## nickel ditelluride, (10-10) thin film, with a thickness of about 10 Å
DFT (PBE) results
density of states within about 0.2 eV of the Fermi level: 0.544 states/eV per atom

## nickel (110), 7.3 Å thick film
EAM (force field) results
surface energy: 1.72 J/m²
experimental value: Ni (Fm-3m): mean surface energy = 2.28 J/m²

## MoIr (P-6m2), (11-20) surface, 5.5 Å film
MACE-MPA-0 (machine-learned potential) results
surface energy: 3.00 J/m²

## monoclinic Zn6SeSTe4 (C2, #5)
PET-MAD-S 1.6 (machine-learned potential) results
shear modulus (Hill average): 25.51 GPa
Young's modulus (Hill average): 65.81 GPa
highest zone-centre vibration of the computed cell: 271.8 cm⁻¹
energy of mixing from Zn3SeTe2 and Zn3STe2 in the C222 structure: 0.285 meV/atom

## BiSbSe2Te, freestanding sheet
PBE+D3 results
ionization potential: 5.64 eV

## theta-aluminium oxide (100), 5.8 Å thick film
PBE+D3(BJ) results
computed band gap: 4.22 eV
experimental value: bulk Al2O3 (θ, C2/m): band gap = 7.4 eV

## orthorhombic zinc metatitanate (Pna21, #33)
r2SCAN meta-GGA results
volume: 10.0 Å³ per atom

## trigonal Ge11AsSi4 (P3m1, #156), dopants far apart
DFT (PBEsol) results
computed gap between filled and empty levels: 0.000 eV

## Ti2TaW3 (P3m1)
DFT (PBEsol) results
formation energy: -0.06 eV per atom

## monoclinic ordered Sn0.25Ge0.75 (001) (C2/m, #12), d_slab = 14.3 Å, hydrogen termination
vdW-DF results
electron affinity: 4.31 eV

## 4H-stannic sulfide (P63mc, #186), freestanding sheet, 3-layer slab
PBE+D3(BJ) results
mean distance to the nearest neighbour: 2.583 Å
height between the outermost atoms: 14.66 Å
mean spacing of the layers: 5.845 Å

## hexagonal Rb3Cl2Br (P-6m2, #187), substitutional sulfur impurity at the bromine site, 1 out of 4
DFT (PBE) results
net spin moment of the cell: 1 μB
largest spin moment on one atom: 0.501 μB

## monoclinic Bi3SbSe2Te4 (Cm, #8), freestanding sheet, 1-layer slab
HSEsol results
remark: doubtful
electron affinity: 4.78 eV

## monoclinic Al2B4N3P3 (Cm, #8)
DFT (PBEsol) results
mean distance from Al to its nearest neighbour: 1.835 Å

## tetragonal Hf2CN (110) (P4/mmm, #123), 4.5 Å thick film
SevenNet-l3i5 (machine-learned potential) results
surface energy: 1.51 J/m²

## Pb2ZrTiO6 (Amm2)
DFT (PBE) results
remark: without LO-TO splitting
highest zone-center phonon frequency: 780 cm⁻¹